Computed values

In-Ga-Zn oxide (amorphous, 3:1:1 metal atomic ratio), Ga atom (bonded to 4 O at 1.81 to 1.93 Å), defect-free quenched configuration #3
functional: HSE06 on r2SCAN geometries
remark: such values missed their lab check; a learned potential made the glass
quadrupole coupling C_Q of ⁷¹Ga: -22.5 MHz

bare (110) face of RuAl, N atom (in C2H6N; bonded to 2 C, and to Al and Ru of the surface) of reacted Sn(NMe2)4 (split into C6H18N3Sn (on Al and Ru) and C2H6N (on Al and Ru)), adsorption density 1.00 nm⁻²
functional: r2SCAN on r2SCAN+rVV10 geometries
remark: other products may be lower
Bader charge of N (ground state): -1.35 e
Bader charge of N (with the core hole, counting its charge): -1.26 e
adsorbate's gain of Bader electrons with the core hole (which overstates the charge transfer): 0.58

unimolecular decomposition As(CF3)2⁻ → CF3 + As(CF3)⁻ in vacuum
functional: ωB97M-V//ωB97X-D3(BJ)
remark: not checked against measurements
dissociation energy at 0 K: 3.36 eV

gaseous In(CH2Ph)Cl, name: (benzyl)chloroindium
functional: ωB97M-V//ωB97X-D3(BJ)
remark: not checked against measurements
adiabatic ionization energy: 6.80 eV

CN adlayer on the Si-terminated TiSi(210) surface (b < c < a), A = 0.97 nm²
functional: optB88-vdW//rev-vdW-DF2
remark: not checked against measurements
mean formation energy per adsorbate (9.2 per nm², against CH4(g), NH3(g) and H2(g)): 2.59 eV

NiAs-type PtSb, after r2SCAN structural relaxation
functional: DFT (r2SCAN)
mean Fermi velocity: 9.36 ×10⁵ m/s

4H-SiC (P63mc), O_i center, 4H polytype, charge +1, spin 1/2, about Cs symmetry, nucleus: Si with 1 O at 1.76 Å and 3 C at 1.83 to 1.86 Å, 2.55 Å from the atom with the most spin, mean of 2 alike
functional: hybrid DFT (HSE06)
net spin on the atom (in its Voronoi cell): 0.008 electrons
net s spin on the atom (in its PAW sphere): 0.003 electrons
net p spin on the atom (in its PAW sphere): 0.002 electrons
net d spin on the atom (in its PAW sphere): 0.004 electrons

the reaction BH2OC(CH3)(CHC(CH3)(O))* → acac* + BH2* on Rh(211), acac: acetylacetonate
functional: optB88-vdW//rev-vdW-DF2
remark: not checked against measurements
reaction energy (each species adsorbed separately): 0.07 eV

the aqueous cleavage of the Si-Si bond of Si(SiH3)F2-SiH3 (a cluster model of silicon) by HF2⁻, 3 further explicit waters, etchant at 1 mol/L, associative path
functional: DLPNO-CCSD(T)/CBS//B3LYP-D4 plus ωB97M-V/SMD solvation
remark: this method missed its lab check
Gibbs energy of the reactant complex relative to the separated reactants (25 °C): 24.1 kJ/mol
Gibbs energy of the first intermediate relative to the separated reactants (adduct, 25 °C): 6.3 kJ/mol
Gibbs energy of the second transition state relative to the separated reactants (Si-F forms and H transfer, 25 °C): 47.5 kJ/mol
Gibbs energy of the second intermediate relative to the separated reactants (adduct, 25 °C): 37.6 kJ/mol
Gibbs energy of the third transition state relative to the separated reactants (Si-Si breaks, 25 °C): 72.8 kJ/mol
Gibbs energy of the third intermediate relative to the separated reactants (with the bond broken and a new group on the center, 25 °C): 37.8 kJ/mol

*CH3C(CH3)O → *CH3CCH3 + *O over W(110)
functional: harmonic transition-state theory on rev-vdW-DF2
remark: this method missed its lab check on barriers
log10 of the forward rate constant in s⁻¹ (200 °C): 11.4
log10 of the forward rate constant in s⁻¹ (300 °C): 11.7
log10 of the forward rate constant in s⁻¹ (400 °C): 12.0
log10 of the backward rate constant in s⁻¹ (300 °C, per site at unit coverages): 0.1
log10 of the reaction probability per collision from the gas (300 °C): 0.0

Ru (P63/mmc), pair of hydrogen interstitials, supercell, N_sites = 96
functional: RPBE on rescaled r2SCAN geometries
remark: not checked against measurements
binding energy (of the most stable configuration found, positive if they attract): 0.006 eV

a regular Ga-O bond near the interface of amorphous Al2O3 on amorphous InGa3Zn2O8, 1.3 Å into the amorphous Al2O3 from interface 1, total charge 0, reaction: among the atoms of Ga-O + H2, a step that breaks H-H and forms O-H and Al-H
functional: hybrid DFT (HSE06)
remark: one path at one site in one model; not checked against measurements
energy of the initial state relative to the neutral site alone and H2 in the gas: 1.03 eV
energy of the final state relative to the neutral site alone and H2 in the gas: 1.93 eV

CaMgPd (Pnma), r2SCAN-relaxed structure, b < a < c
functional: DFT (r2SCAN)
ballistic conductance per area (across the (001) plane): 0.416 ×10¹⁵ S/m²
ballistic conductance per area (across the (100) plane): 0.436 ×10¹⁵ S/m²
ballistic conductance per area (across the (010) plane): 0.457 ×10¹⁵ S/m²
ballistic conductance per area (across the (110) plane): 0.490 ×10¹⁵ S/m²
ballistic conductance per area (across the (101) plane): 0.426 ×10¹⁵ S/m²
ballistic conductance per area (across the (011) plane): 0.469 ×10¹⁵ S/m²

dissociation of adsorbed AlHI into adsorbed AlI and H on the Al/Ir-terminated IrAl(110) surface
functional: harmonic transition-state theory on r2SCAN+rVV10//rev-vdW-DF2
remark: the same calculation in rev-vdW-DF2 missed its lab check on barriers
log10 of the backward rate constant in s⁻¹ (300 °C, per site at unit coverages): 11.0

zinc blende InAs (F-43m), N_As center, charge state q = 0
functional: r2SCAN + T-matrix and Boltzmann transport
remark: this method missed its lab check; the host's gap nearly or wholly closes in this functional
lattice thermal conductivity at 300 K (1e17 defects/cm³): 24.2 W/(m K)
lattice thermal conductivity at 300 K (1e18 defects/cm³): 24.1 W/(m K)
lattice thermal conductivity at 300 K (1e19 defects/cm³): 23.2 W/(m K)
lattice thermal conductivity at 300 K (1e20 defects/cm³): 18.2 W/(m K)
lattice thermal conductivity at 300 K (1e21 defects/cm³): 9.64 W/(m K)

amorphous phase of Ta36Si14N50, without spin polarization, covalent radii sum plus 0.45 Å tolerance for neighbours
functional: DFT (r2SCAN)
remark: a learned potential made the glass
mean number of Si neighbours of N: 0.67
mean number of Ta neighbours of N: 3.42
mean number of N neighbours of Si: 2.35
mean number of Si neighbours of Si: 0.38
mean number of Ta neighbours of Si: 4.31
mean number of N neighbours of Ta: 4.79